Task: estimate the AM05+U result for WTi3O8 (C2/m).
Answer: density of states within about 0.4 eV of the Fermi level 0.412 states/eV per atom, spin polarisation near the Fermi level 31.46 % and largest spin moment on one atom 0.714 μB

Q: What does RPBE give for Ta2NbN3 (P3) (remark: doubtful: the average over energy may be far from the value at the Fermi level itself, and can even change the other way)?
A: The density of states within about 0.4 eV of the Fermi level is 0.122 states/eV per atom.

Task: estimate the DFT (r2SCAN) result for Ni2ZnHgSb4 (P-3m1).
Answer: density of states within about 0.4 eV of the Fermi level 0.364 states/eV per atom

Task: estimate the DFT (r2SCAN) result for Sn3Si4C5Ge2 (Cm).
Answer: density of states within about 0.4 eV of the Fermi level 0.161 states/eV per atom

Task: estimate the DFT (r2SCAN) result for B2NAs (Pm) (+3% shear strain between [001] and [010]).
Answer: density of states within about 0.4 eV of the Fermi level 0.111 states/eV per atom, energy relative to the unstrained cell 4.383 meV/atom and shear stress 4.600 GPa

Task: estimate the RPBE result for IrCo2Cu2Al10 (P4mm) (+2% biaxial strain in the (001) plane).
Answer: density of states within about 0.4 eV of the Fermi level 0.454 states/eV per atom, energy relative to the unstrained cell 6.363 meV/atom and mean in-plane stress, positive in tension 3.219 GPa

Q: What does WC give for Au2Co7Sn3 (P3m1)?
A: The density of states within about 0.4 eV of the Fermi level is 1.115 states/eV per atom, the spin polarisation near the Fermi level is -60.34 % and the largest spin moment on one atom is 1.634 μB.

Q: What does DFT (PBEsol) give for ordered Hf0.2Zr0.8S2 (I4/m)?
A: The density of states within about 0.4 eV of the Fermi level is 0.264 states/eV per atom.

Task: estimate the DFT (PBE) result for TiIr3O8 (C2/m) (+1.2% uniaxial strain along [010]).
Answer: density of states within about 0.4 eV of the Fermi level 0.427 states/eV per atom, energy relative to the unstrained cell 1.763 meV/atom and uniaxial stress, positive in tension 4.176 GPa

Q: What does DFT (r2SCAN) give for La2MgIn9 (P-3m1)?
A: The density of states within about 0.4 eV of the Fermi level is 0.459 states/eV per atom.

Q: What does DFT (PBE) give for NiPd (P4mm)?
A: The density of states within about 0.4 eV of the Fermi level is 1.410 states/eV per atom, the spin polarisation near the Fermi level is -60.94 % and the largest spin moment on one atom is 0.827 μB.

Task: estimate the BLYP result for δ-MoN (P63mc) (-2% biaxial strain in the (0001) plane).
Answer: density of states within about 0.4 eV of the Fermi level 0.429 states/eV per atom

Q: What does DFT (LDA) give for Zr10SiAsSb6 (P-31m)?
A: The density of states within about 0.4 eV of the Fermi level is 0.495 states/eV per atom.

Q: What does DFT (PBEsol) give for Mo5B2Si T2 phase?
A: The density of states within about 0.4 eV of the Fermi level is 0.616 states/eV per atom.

Q: What does optB88-vdW give for Nb5C6 (P6_3/mcm)?
A: The density of states within about 0.4 eV of the Fermi level is 0.322 states/eV per atom.

Q: What does GFN1-xTB (tight binding) give for MoPtS4 (P-3m1) (-2% uniaxial strain along [0001])?
A: The density of states within about 0.4 eV of the Fermi level is 0.402 states/eV per atom.

Q: What does LAK give for Nb2WCrN4 (Fmm2)?
A: The density of states within about 0.4 eV of the Fermi level is 0.228 states/eV per atom, the spin polarisation near the Fermi level is 65.49 % and the largest spin moment on one atom is 2.370 μB.

Task: estimate the optB88-vdW result for TaWSe4 (C2/m) (remark: doubtful).
Answer: density of states within about 0.4 eV of the Fermi level 0.456 states/eV per atom

Task: estimate the DFT (PBEsol) result for TiNbVN3 (C2).
Answer: density of states within about 0.4 eV of the Fermi level 0.578 states/eV per atom, spin polarisation near the Fermi level 6.10 % and largest spin moment on one atom 0.336 μB

Task: estimate the DFT (PBE) result for VZr (Pm-3m) (+2.4% uniaxial strain along [001], other dimensions held).
Answer: density of states within about 0.4 eV of the Fermi level 1.107 states/eV per atom and largest spin moment on one atom 2.728 μB

Task: estimate the PW91 result for ZrCo6Ge6 (P6/mmm) (+6.75% shear strain between [0001] and [1-100]).
Answer: density of states within about 0.4 eV of the Fermi level 0.764 states/eV per atom

Q: What does LAK give for LiV2O4 (Fd-3m)?
A: The density of states within about 0.4 eV of the Fermi level is 0.274 states/eV per atom, the spin polarisation near the Fermi level is 96.88 % and the largest spin moment on one atom is 1.425 μB.

Task: estimate the DFT (r2SCAN) result for Hf6CN5 (P-3m1) (+1% uniaxial strain along [1-100]).
Answer: density of states within about 0.4 eV of the Fermi level 0.264 states/eV per atom, energy relative to the unstrained cell 1.325 meV/atom and uniaxial stress, positive in tension 3.909 GPa

Task: estimate the DFT (PBE) result for ordered TiSe0.5Te1.5 (P-3m1).
Answer: density of states within about 0.4 eV of the Fermi level 0.596 states/eV per atom

Q: What does DFT (r2SCAN) give for Sc4Ir7Co (C2/m) (+2.4% uniaxial strain along [001], other dimensions held)?
A: The density of states within about 0.4 eV of the Fermi level is 0.808 states/eV per atom.

Q: What does PBE+D3(BJ) give for TaSSe (P-3m1) (P-3m1 order with 25% unlike pairs) (remark: doubtful)?
A: The density of states within about 0.4 eV of the Fermi level is 0.639 states/eV per atom.

Task: estimate the PW91 result for NbMo3Se8 (Pmm2) (+3% uniaxial strain along [001]) (remark: doubtful).
Answer: density of states within about 0.4 eV of the Fermi level 0.268 states/eV per atom

Q: What does BLYP give for TaTi2VO8 (Pmmm)?
A: The density of states within about 0.4 eV of the Fermi level is 0.397 states/eV per atom, the spin polarisation near the Fermi level is 66.10 % and the largest spin moment on one atom is 1.473 μB.

Task: estimate the DFT (r2SCAN) result for WS3 (P6/mmm) (at 2 GPa).
Answer: density of states within about 0.4 eV of the Fermi level 0.480 states/eV per atom

Task: estimate the DFT (PBEsol) result for CoFe2O4 (Fd-3m).
Answer: density of states within about 0.4 eV of the Fermi level 0.806 states/eV per atom, spin polarisation near the Fermi level -92.60 % and largest spin moment on one atom 2.142 μB

Task: estimate the LAK result for HfZrN (Pm) (+1.5% biaxial strain in the (001) plane).
Answer: density of states within about 0.4 eV of the Fermi level 0.421 states/eV per atom

Task: estimate the DFT (PBE) result for RuV3O8 (Cmmm) (-1.5% uniaxial strain along [001]) (remark: doubtful).
Answer: density of states within about 0.4 eV of the Fermi level 0.539 states/eV per atom, spin polarisation near the Fermi level 40.77 %, largest spin moment on one atom 0.552 μB, energy relative to the unstrained cell 1.635 meV/atom and uniaxial stress, positive in tension -3.386 GPa